Simulation summary

| formula | symmetry | case | functional | remark | result |
|---|---|---|---|---|---|
| Si(100)-2×1 surface saturated with H–Si–Si–NH2 dimers, all oriented the same way within a row | - | adsorbed product of the step N-H* + SiH2Cl2 → N-SiH2Cl* + HCl, coverage 0.85 per nm² | r2SCAN on r2SCAN+rVV10 geometries | the product may have lower forms | ΔE_vac relative to the adsorbate-free surface 0.35 eV |
| rocksalt-structured AlN with 4.17% of its cation sites taken by In and 4.17% by Gd | - | stress-free, one quasi-random Al44In2Gd2N48 cell | r2SCAN+rVV10 | not checked against measurements | unit-cell dimension a 4.124 Å |
| amorphous Ga-Zn-O with Ga:Zn = 1:1 | - | Ga atom (bonded to 4 O; 3.70 Å from the defect) at an O vacancy (charge +2; the missing O was bonded to 1 Ga and 3 Zn; nearest metals Ga at 2.2 Å, Zn at 2.7 Å, Zn at 2.8 Å, Zn at 2.8 Å and Zn at 3.1 Å) | LAK on r2SCAN geometries | such values missed their lab check; a learned potential made the glass; includes a lasting rearrangement of the glass | ⁷¹Ga QCC (C_Q) -14.5 MHz |
| C | Fd-3m | Bi substituting for C at an intrinsic stacking fault (ISF) on (111), charge 0, with its carrier, as in a heavily doped crystal | PBEsol on r2SCAN geometries | not checked against measurements | segregation energy at the site closest to the fault plane (negative = bound) -1.102 eV |
| OsSi | Pm-3m | isolated [100] nanowire with a diameter of 0.57 nm, made, 6 atoms per repeat, as Os3Si3, 300 K, current along the wire | PBEsol on rescaled r2SCAN geometries | not checked against measurements; functionals differ widely on its moments; its moments gain little, and may vanish with more k-points; very sensitive to the Fermi level | ballistic quantum conductance at ΔE_F = -0.2 eV 2.34 G₀; ballistic quantum conductance at ΔE_F = -0.1 eV 2.64 G₀; ballistic quantum conductance at ΔE_F = +0.1 eV 4.95 G₀; ballistic quantum conductance at ΔE_F = +0.2 eV 5.01 G₀ |
| amorphous Ga-Zn-O with Ga:Zn = 1:5 | - | O atom (bonded to 4 Zn; 3.54 Å from the defect) at an O vacancy (charge +2; the missing O was bonded to 1 Ga and 2 Zn; nearest metals Zn at 2.2 Å, Zn at 2.3 Å, Ga at 2.7 Å, Ga at 3.1 Å and Zn at 3.3 Å) | r²SCAN | such values missed their lab check; a learned potential made the glass; includes a lasting rearrangement of the glass | oxygen-17 quadrupolar coupling C_Q 2.53 MHz; EFG asymmetry parameter η 0.85 |
| pristine monoclinic ZrO2(-111) | - | Cl atom (bonded to Si, and to Zr of the surface; one of 3 alike) of intact adsorbed Si2Cl6, coverage 0.75 per nm² | PBEsol ΔSCF on r2SCAN+rVV10 geometries | not checked against measurements; at best metastable, as a reacted form is lower | Cl 2p3/2 core-electron binding energy shift (ΔCEBE) relative to Cl bound to Si in an isolated Si2Cl6 molecule -1.80 eV |
| a single Co adatom on Ru(0001) with Mo in a quarter of its top layer | - | - | transition-state theory on r2SCAN+rVV10 | not checked against measurements; the added element's arrangement is assumed | jump rate per path along the easiest diffusion direction at 25 °C 2.9e+06 s⁻¹; jump rate per path along the easiest diffusion direction at 100 °C 4.7e+07 s⁻¹; jump rate per path along the easiest diffusion direction at 250 °C 1.1e+09 s⁻¹; jump rate per path along the easiest diffusion direction at 400 °C 6.4e+09 s⁻¹ |
| orthorhombic perovskite PbZrO3 | Pbam | interstitial Ag atom | HSE | - | minimum Ag–O interatomic distance in charge state +3 1.99 Å; minimum Ag–O interatomic distance in charge state +1 2.19 Å; minimum Ag–O interatomic distance in charge state -1 2.36 Å |
| a-SiO2 surface at a coverage of 4.1 F nm⁻² | - | etch step (*O)2SiF2 + COF2(g) → (*O)SiF3 + *OCOF (COF2 breaking the Si-O back bond; once the site has reacted with 1 HF), at the Si that starts bonded to F at 1.56, F at 1.57, O at 1.60 and O at 1.60 Å, whose 1.60 Å bond breaks, 1.45 nm² cell | RPBE//r2SCAN+rVV10 | r2SCAN+rVV10 missed its lab check on barriers; one patch of a glass that a learned potential made; one site of one small amorphous model; the surface is metastable, as it has a lower form | energy barrier from the adsorbed reactants to the transition state 2.14 eV; energy of the transition state with respect to the infinitely separated reactants 2.39 eV; backward barrier 2.15 eV; overall activation energy (maximum energy increase from any state to any subsequent state) 2.39 eV |
| zinc atom replacing iridium at the Σ3 [1-10](112) symmetric tilt grain boundary in IrAl of CsCl type | - | substituting for Ir 1.4 Å from the boundary plane, one solute atom per 0.88 nm² | r²SCAN | not checked against measurements | bulk-to-segregation-site energy difference for the solute, substitutional in bulk IrAl as reference (negative = exothermic segregation) -0.87 eV |
| a Ge dangling bond (backed by two Si and one Ge) with added F near the interface of SiO2 on relaxed Si0.5Ge0.5(001) | - | 0.9 Å into the Si0.5Ge0.5 from interface 1 | r²SCAN | one site in one model; shallow levels aren't counted; a lower structure may be missing | stable charge state for E_F from E_V to E_C in Si0.5Ge0.5 0.00 e |